Task: estimate the r2SCAN result for Y5Mg4 [P63/mcm].
Answer: formation energy 0.00 eV atom⁻¹

Task: estimate the r2SCAN result for La2Co5Ni5 [Pmmm].
Answer: formation energy -0.06 eV atom⁻¹

Task: estimate the r2SCAN result for NaPdF4 [P21/c].
Answer: formation energy -2.03 eV atom⁻¹

Task: estimate the r²SCAN+rVV10 result for CsAgRuCl6 [C2].
Answer: formation energy -1.10 eV atom⁻¹

Q: What does r²SCAN+rVV10 give for Ba2ZnThTe5 [Cmc21]?
A: The formation energy is -1.54 eV atom⁻¹.

Q: What does r²SCAN+rVV10 give for LiBaLaSe3 [Cmcm]?
A: The formation energy is -2.15 eV atom⁻¹.

Q: What does r2SCAN give for Y3CuZn2 [Cmmm]?
A: The formation energy is -0.33 eV atom⁻¹.

Q: What does r²SCAN+rVV10 give for ZrGeF6 [P2/c]?
A: The formation energy is -3.37 eV atom⁻¹.